DFT results

LAK predicts that Li3Au [No. 225] (DFT-r2SCAN optimised crystal structure) (remark: the lattice has imaginary phonons at 295 K in one or more functionals) has a mean Fermi velocity v_F of 9.53 ×10⁵ m/s.

hybrid DFT (HSE06) predicts that CsCl-type LiAg (DFT-r2SCAN optimised crystal structure) has a mean Fermi velocity v_F of 12.9 ×10⁵ m/s.

DFT-PBEsol gives Heusler ScPd2Ga (DFT-r2SCAN optimised crystal structure) (remark: the lattice has imaginary phonons at 295 K in one or more functionals) a mean Fermi velocity v_F of 6.47 ×10⁵ m/s.

DFT (r2SCAN) gives BaRh2Si2 [P21/c] (r2SCAN structure, axes b < c < a) a mean Fermi velocity v_F of 3.75 ×10⁵ m/s.